First-principles data

the reaction SiN(CH3)2* → N(CH3)2* + Si* on Ru/Si-terminated CsCl-type RuSi(110) precovered with 6.2 C per nm² (surface cell area 0.97 nm²) was studied in rev-vdW-DF2 (remark: this method missed its lab check on clean surfaces' barriers; the surface itself rearranges; the saddle has no imaginary mode on a rigid slab; the layer rearranges into a higher form than its reference, and a lower one may exist; may include a further rebuilding of the surface; the barrier may be too low, as DFT didn't follow the whole path; the saddle is mainly another motion than the bond's breaking), where its reverse reaction barrier with respect to separately adsorbed products equals 1.48 eV. the reaction CH3OH* → CH3* + OH* on Ru(0001) precovered with 3.1 Me-amd per nm² (1.59 nm² cell, Me-amd: N,N'-dimethylacetamidinate) was studied in RPBE//rev-vdW-DF2 (remark: the barrier may be too low, as DFT didn't follow the whole path), where its reverse reaction barrier with respect to separately adsorbed products equals 1.63 eV and its transition-state energy relative to the gas-phase reactant equals 2.32 eV. Within rev-vdW-DF2, the loss of one H atom from adsorbed NH₃ to the Mo(110) surface, leaving NH₂* and H*, at a CO precoverage of 12.5 per nm² (surface cell area 1.12 nm²) (remark: this method missed its lab check on clean surfaces' barriers) is found to have a reverse reaction barrier with respect to separately adsorbed products of 1.21 eV. adsorbed SiH₄ reacting with adsorbed F to give adsorbed SiH₃ plus adsorbed HF on the Si-terminated (110) surface of Mo₃Si precovered with 17.7 F per nm² (surface cell area 1.35 nm²) was studied in rev-vdW-DF2 (remark: this method missed its lab check on clean surfaces' barriers; the surface itself rearranges; the layer rearranges into a higher form than its reference, and a lower one may exist; only an estimate, as no saddle converged), where its reverse reaction barrier with respect to separately adsorbed products equals 1.23 eV.